formula, symmetry, system, functional, remark, result
beta-Ga2O3, C2/m, "Zr on Ga's site next to a vacancy of O, on the Ga site with 6 O neighbours at a mean 2.00 Å and the O site with 4 Ga neighbours at a mean 2.01 Å, net spin 1 μB at charge +2 and 0 μB at charge +1, in a metastable form at charge +2 and +1", HISS, one charge is never the lowest (negative U); the pair isn't bound at some charges, mass-weighted displacement ΔQ between the charge states (+2/+1) 3.57 amu^½ Å; largest displacement of an atom between the charge states (+2/+1) 0.33 Å
gallium nitride, -, "As-N pair (As_{N}–Nᵢ), spin magnetic moments of 0 and 1 μB in charge states +1 and 0, respectively, metastable in charge state +1", DD-r²SCAN, the pair isn't bound at some charges, mass-weighted displacement ΔQ between the charge states (+1/0) 1.19 amu^½ Å; largest displacement of an atom between the charge states (+1/0) 0.06 Å
alpha-quartz germanium dioxide, "P3₁21, #152", "substitutional P impurity at the Ge site, total spin moment of 1 μB in the 0 charge state and 0 μB in the -1 charge state", r2SCAN meta-GGA, one charge is never the lowest (negative U), mass-weighted displacement ΔQ between the charge states (0/-1) 3.66 amu^½ Å; largest displacement of an atom between the charge states (0/-1) 0.30 Å
HfSiO4, I41/amd, "Ti on Hf's site, net spin 0 μB at charge 0 and 1 μB at charge -1", HSE06 hybrid DFT, -, mass-weighted displacement ΔQ between the charge states (0/-1) 1.52 amu^½ Å; largest displacement of an atom between the charge states (0/-1) 0.10 Å
Al on Zr's site near the interface of amorphous ZrO2 on amorphous Al2O3, -, "1.3 Å into the amorphous ZrO2 from interface 1, at a site bonded to 7 O", HSE06 hybrid DFT, one site in one model; a metastable level; involves a charge at which the stack's own anions bond to each other; not converged with the cell's size; this method missed its lab check; includes rebonding, mass-weighted displacement ΔQ between the charge states (+1/0) 19.6 amu^½ Å
4H-silicon carbide, "P6₃mc, #186", "Be-Cl pair (Be_{Si}–Cl_{C}), hk pair with h on the C sublattice and k on the Si sublattice, net magnetic moment 1 μB when the charge is 0 and 0 μB when it is -1", HISS, depends on the cell's size, mass-weighted displacement ΔQ between the charge states (0/-1) 1.04 amu^½ Å; largest displacement of an atom between the charge states (0/-1) 0.13 Å
zinc-blende GaP, F-43m, "interstitial Ga, net spin 1 μB at charge +2 and 0 μB at charge +1, in a metastable form at charge +1", HISS, -, mass-weighted displacement ΔQ between the charge states (+2/+1) 0.86 amu^½ Å; largest displacement of an atom between the charge states (+2/+1) 0.04 Å
ordered Hf₀.₅Zr₀.₅O₂, "Pc, #7", "F-H pair (F_{O}–Hᵢ), O site, CN = 1 Hf + 2 Zr, ⟨d⟩ = 2.11 Å, M = 1 μB (q = -1) and 0 μB (q = -2)", r2SCAN meta-GGA, one charge is never the lowest (negative U), mass-weighted displacement ΔQ between the charge states (-1/-2) 8.46 amu^½ Å; largest displacement of an atom between the charge states (-1/-2) 0.97 Å
zinc-blende GaAs, F-43m, "S on As's site next to a vacancy of As, net spin 1 μB at charge +1 and 0 μB at charge 0", HSE06 hybrid DFT, one charge is never the lowest (negative U), mass-weighted displacement ΔQ between the charge states (+1/0) 10.97 amu^½ Å; largest displacement of an atom between the charge states (+1/0) 0.88 Å
alpha-Al2O3, R-3c, "interstitial Ni, net spin 1 μB at charge +3 and 2 μB at charge +2", r2SCAN meta-GGA, -, mass-weighted displacement ΔQ between the charge states (+3/+2) 1.33 amu^½ Å; largest displacement of an atom between the charge states (+3/+2) 0.12 Å
In on As's site near the interface of HfO2 on In-terminated InAs(001), -, "1.1 Å into the InAs from interface 2, the lower cation-terminated (001) face of InAs against HfO2, at a site bonded to 4 In", HSE06 hybrid DFT, one site in one model; one charge is only metastable; includes a wider rearrangement of the stack; not converged with the cell's size; this method missed its lab check; includes rebonding, mass-weighted displacement ΔQ between the charge states (+4/+2) 21.4 amu^½ Å
α-beryllium oxide, -, "vacant Be site, total spin moment of 2 μB in the 0 charge state and 1 μB in the -1 charge state", r2SCAN meta-GGA, -, mass-weighted displacement ΔQ between the charge states (0/-1) 0.52 amu^½ Å; largest displacement of an atom between the charge states (0/-1) 0.05 Å
beta-silicon nitride, -, "Hf-vacancy pair (Hf_{Si}–Va_{N}), 3-fold Si-coordinated N site, mean distance 1.73 Å, total magnetic moment 1 μB for q = +2 and 0 μB for q = +1", HISS, one charge is never the lowest (negative U), mass-weighted displacement ΔQ between the charge states (+2/+1) 4.61 amu^½ Å; largest displacement of an atom between the charge states (+2/+1) 0.72 Å
aluminum nitride, -, "substitutional Os impurity at the Al site, total spin moment of 0 μB in the +1 charge state and 1 μB in the 0 charge state", r2SCAN meta-GGA, -, mass-weighted displacement ΔQ between the charge states (+1/0) 1.50 amu^½ Å; largest displacement of an atom between the charge states (+1/0) 0.14 Å
anatase TiO2, I41/amd, "N on O's site, net spin 0 μB at charge +1 and 1 μB at charge 0, in a metastable form at charge +1", DD-r²SCAN, one charge is never the lowest (negative U); a lower electronic state was found, mass-weighted displacement ΔQ between the charge states (+1/0) 1.73 amu^½ Å; largest displacement of an atom between the charge states (+1/0) 0.17 Å
interstitial Si near the interface of SiO2 on Si(001) (model 3), -, "5.4 Å into the Si from interface 1, bonded to 4 Si at charge +2, bonded to 4 Si at charge -1", HSE06 hybrid DFT, one site in one model; the defect moves or rebonds away from this site; its depth differs with its charge; this method missed its lab check; includes rebonding, mass-weighted displacement ΔQ between the charge states (+2/0) 22.3 amu^½ Å
interstitial O near the a-HfO₂/a-InGaZn₄O₇ interface, -, "site in a-InGaZn₄O₇ at 0.5 Å from interface no. 1, bound to 2 O in the +2 state and to 2 Hf plus 1 Zn in the -2 state", HSE06 hybrid DFT, one site in one model; the defect moves or rebonds away from this site; its depth differs with its charge; this method missed its lab check; includes rebonding, mass-weighted displacement ΔQ between the charge states (+2/0) 22.0 amu^½ Å
zinc oxide, -, "substitutional C impurity at the O site, total spin moment of 0 μB in the +4 charge state and 1 μB in the +3 charge state", DD-r²SCAN, the same atoms are lower as another defect; one charge is never the lowest (negative U); an unsure charge correction, mass-weighted displacement ΔQ between the charge states (+4/+3) 6.56 amu^½ Å; largest displacement of an atom between the charge states (+4/+3) 0.39 Å
h-boron nitride, "P6₃/mmc, #194", "substitutional Be impurity at the B site, total spin moment of 1 μB in the 0 charge state and 0 μB in the -1 charge state", HISS, -, mass-weighted displacement ΔQ between the charge states (0/-1) 0.47 amu^½ Å; largest displacement of an atom between the charge states (0/-1) 0.07 Å
bixbyite In2O3, Ia-3, "Tc on In's site, on the In site with 6 O neighbours at a mean 2.19 Å, net spin 1 μB at charge +3 and 2 μB at charge +2", r2SCAN meta-GGA, -, mass-weighted displacement ΔQ between the charge states (+3/+2) 2.07 amu^½ Å; largest displacement of an atom between the charge states (+3/+2) 0.17 Å
rutile SnO2, P42/mnm, "vacancy of Sn, net spin 1 μB at charge -3 and 0 μB at charge -4", HISS, an unsure charge correction, mass-weighted displacement ΔQ between the charge states (-3/-4) 3.03 amu^½ Å; largest displacement of an atom between the charge states (-3/-4) 0.19 Å
cubic Y2O3, Ia-3, "Sn on Y's site, on the Y site with 6 O neighbours at a mean 2.28 Å, net spin 1 μB at charge -2 and 0 μB at charge -3", HISS, one charge is never the lowest (negative U), mass-weighted displacement ΔQ between the charge states (-2/-3) 2.19 amu^½ Å; largest displacement of an atom between the charge states (-2/-3) 0.18 Å
alpha-quartz SiO2, P3221, "C on O's site next to interstitial Li, net spin 2 μB at charge +1 and 1 μB at charge 0, in a metastable form at charge 0", r2SCAN meta-GGA, the pair isn't bound at some charges, mass-weighted displacement ΔQ between the charge states (+1/0) 1.83 amu^½ Å; largest displacement of an atom between the charge states (+1/0) 0.23 Å
H_i near the SiO₂/Al₀.₂₅Ga₀.₇₅N interfaces (polar faces of Al₀.₂₅Ga₀.₇₅N), -, "amorphous SiO₂ on Al₀.₂₅Ga₀.₇₅N(0001) (metal polarity), interface 1, 1.5 Å into the SiO₂, with 1 O bond(s) at charge +1 and 1 Ga bond(s) at charge -1", HSE06 hybrid DFT, "one site in one model; a metastable level; the H stays a proton, with its electrons on the stack's own atoms; this method missed its lab check; includes rebonding", mass-weighted displacement ΔQ between the charge states (0/-1) 4.0 amu^½ Å